Simulation summary

When gaseous SnHCl (name: chlorohydridotin) is calculated with G0W0@ωB97X-D3(BJ)//ωB97X-D3(BJ) (remark: not checked against measurements), the binding energy of occupied level 2 (counted from the highest, with levels of like energy grouped) is 11.5 eV, the binding energy of occupied level 3 (counted from the highest, with levels of like energy grouped) is 12.2 eV, the binding energy of occupied level 4 (counted from the highest, with levels of like energy grouped) is 16.0 eV and the binding energy of occupied level 5 (counted from the highest, with levels of like energy grouped) is 24.3 eV.
We ran DFT-r2SCAN on a P-on-Te substitution neighboring interstitial H in cadmium telluride (charge 0, C3v symmetry, atom: the defect's P, with 1 H and 3 Cd as neighbours) (remark: the structure may be metastable in r2SCAN) and found that its single-atom (Einstein) wavenumber (stiffest axis, with all other atoms held) is 433 cm-1, its single-atom (Einstein) wavenumber (middle axis, with all other atoms held) is 292 cm-1 and its single-atom (Einstein) wavenumber (softest axis, with all other atoms held) is 291 cm-1.